compound	symmetry	case	method	remark	work function [eV]
AgInSn(110) slab	#216	9.3 Å thick film	WC	doubtful	4.09
CaLa2Ni2(100) slab	#65	4.1 Å thick film	r²SCAN	-	2.17